DFT results

Q: What does DFT (r2SCAN) give for AuPd2Sr (R-3m, #166)?
A: The nearest-neighbour Pd–Au distance is 2.76 Å, the nearest-neighbour Sr–Pd distance is 3.16 Å and the nearest-neighbour Sr–Au distance is 3.22 Å.

Q: What does DFT (r2SCAN) give for InPd (P2_13, #198)?
A: The nearest-neighbour Pd–In distance is 2.75 Å.

Task: estimate the DFT (r2SCAN) result for RhYBN (P4/nmm, #129).
Answer: elastic tensor component C11 272 GPa, elastic tensor component C12 143 GPa, elastic tensor component C13 164 GPa, elastic tensor component C33 353 GPa, elastic tensor component C44 98.7 GPa and elastic tensor component C66 128 GPa

Q: What does DFT (r2SCAN) give for Zn2FeZr6 (P-62m, #189)?
A: The slope of ln(magnetic moment) vs. ln(volume) is 6.80 and the incompressibility K is 95.8 GPa.

Task: estimate the DFT (r2SCAN) result for HfNp2UN4 (P2/m, #10).
Answer: atomic volume 13.9 A^3/atom

Task: estimate the DFT (r2SCAN) result for PaMg2N3 (Immm, #71).
Answer: principal EFG component Vzz at the Mg site -1.00 ×10²¹ V/m², magnesium electric field gradient (EFG) asymmetry parameter 0.04, unsigned quadrupole coupling constant (QCC) of Mg 4.79 MHz, highest pure quadrupole resonance frequency of magnesium 1.44 MHz, principal EFG component Vzz at the Pa site 22.3 ×10²¹ V/m² and protactinium electric field gradient (EFG) asymmetry parameter 0.84

Task: estimate the HSE06 with spin–orbit coupling result for SnHgCu2Se3S (Cm, #8).
Answer: smallest principal electron effective mass 0.069 mₑ, conduction-band effective mass along the heaviest axis 0.081 mₑ, DOS effective mass md* of the conduction band 0.067 mₑ, effective DOS Nc (T = 300 K) 4.4e+17 cm⁻³, hole effective mass 0.77 mₑ and hole effective mass along the lightest direction 0.51 mₑ

Task: estimate the DFT (r2SCAN) result for ZnPt2Y4 (R-3m, #166).
Answer: average partial charge on yttrium by Bader partitioning 1.60 e, average partial charge on platinum by Bader partitioning -2.69 e and average partial charge on zinc by Bader partitioning -1.00 e

Task: estimate the DFT (r2SCAN) result for NpCe3Li3S8 (R-3m, #166).
Answer: ΔE to next VB (same spin) 0.00 eV and absolute energy difference between the majority- and minority-spin VBMs 1.84 eV

Task: estimate the r2SCAN+rVV10 result for Bi5NiBa2 (I4mm, #107).
Answer: resistivity–mean free path product along the worst axis 35.5 ×10⁻¹⁶ Ω m²

Task: estimate the r2SCAN+rVV10 result for KTl2Pb2Br7 (Imm2).
Answer: 3p orbital population per K atom (occupied states) 6.0, centroid of the occupied K 3p PDOS (E_VBM = 0) -12.81 eV, 6s orbital population per Tl atom (occupied states) 2.0, centroid of the occupied Tl 6s PDOS (E_VBM = 0) -3.91 eV, 6p orbital population per Tl atom (occupied states) 0.8 and 6s orbital population per Pb atom (occupied states) 2.0

Task: estimate the DFT (r2SCAN) result for In3Rh4Mn (P4/mmm, #123).
Answer: resistivity–mean free path product along the worst axis 24.8 ×10⁻¹⁶ Ω m² and charge-current spin polarization Pj 26 %

Q: What does DFT (r2SCAN) give for 3R-CaSi2 (R-3m)?
A: The average Bader volume of Ca is 14.8 Å3 and the average Bader volume of Si is 26.2 Å3.

Task: estimate the DFT (r2SCAN) result for Au7Pd2Ca3 (R-3m, #166).
Answer: CIELAB lightness L* 79, a* value 2, colour coordinate b* 0.00 and CIELAB chroma C* 2

Q: What does DFT (r2SCAN) give for Eu3LaSi4 (Pmm2, #25)?
A: The dNN(Si–Si) is 2.45 Å, the nearest-neighbour Eu–Si distance is 3.13 Å and the nearest-neighbour La–Si distance is 3.14 Å.

Task: estimate the r2SCAN+rVV10 result for SbAs2 (C2/m).
Answer: reflectivity (450 nm) 41 %, reflectivity (550 nm) 38 %, reflectivity (633 nm) 39 % and reflectivity (650 nm) 39 %